DFT results

At the r²SCAN+rVV10 level, a nanosheet of SnAt₂ (P6₃mc) (layer count 3) shows a conduction band minimum below the vacuum level of 3.88 eV.
At the HSE06 level, the (11-20) facet of Ga₄AlAs₃Sb₂ (R3m) (thickness t = 8.3 Å) shows a conduction band minimum below the vacuum level of 3.75 eV.
According to HSE06, the (100) facet of InAl₄N₅ (I-4) (thickness t = 14.2 Å) has a conduction band minimum below the vacuum level of 4.53 eV.
At the HISS+SOC level, the (100) facet of CdHg₂STe₂ (Imm2) (thickness t = 4.5 Å) shows a conduction band minimum below the vacuum level of 3.81 eV.
At the PBEsol level, the (11-20) facet of In₂Al₂NP₃ (P3m1) (thickness t = 3.8 Å) shows a conduction band minimum below the vacuum level of 3.61 eV.
At the HSE06 level, the (100) facet of Ba₃GeO (Pnma) (thickness t = 7.5 Å) shows a conduction band minimum below the vacuum level of 1.60 eV.
At the r²SCAN+D3(BJ) level, a nanosheet of Sb₂SeTe₂ (P-1) (1 ML) shows a conduction band minimum below the vacuum level of 4.34 eV.
According to r²SCAN, the (11-20) facet of MgZn₃SSe₃ (P3m1) (thickness t = 4.0 Å) has a conduction band minimum below the vacuum level of 3.02 eV.
According to HISS, the (110) facet of ScInZnSe₃ (Cmcm) (thickness t = 3.7 Å) has a conduction band minimum below the vacuum level of 3.19 eV.
At the r²SCAN level, the (11-20) facet of Cd₂Zn₂S₃Te (R3m) (thickness t = 10.1 Å) shows a conduction band minimum below the vacuum level of 3.84 eV.
At the vdW-DF-C09 level, the (100) facet of PdTl₂Br₂Cl₄ (I4/mmm) (thickness t = 10.4 Å) shows a conduction band minimum below the vacuum level of 6.22 eV.
At the r²SCAN level, the (001) facet of monoclinic FeAsO₄ (thickness t = 11.0 Å) (remark: not the ground state) shows a conduction band minimum below the vacuum level of 6.19 eV.
Experimentally, Ag2S (P21/c) has an electron affinity of 3.66 eV. At the PBEsol level, the (001) facet of Ag₂S (P2₁2₁2₁) (thickness t = 10.6 Å) shows a conduction band minimum below the vacuum level of 5.08 eV.
At the HISS+SOC level, the (10-10) surface of AuRhO2 (P63/mmc) (8.0 Å film) (remark: doubtful) shows a conduction band minimum below the vacuum level of 4.00 eV.
At the HSE12s level, the (110) surface of GaAsO4 (C2221) (10.0 Å film) shows a conduction band minimum below the vacuum level of 4.34 eV.
According to HSE06, the (001) facet of SiGe (P4₁22) (H-terminated 4.2 Å slab) has a conduction band minimum below the vacuum level of 2.67 eV.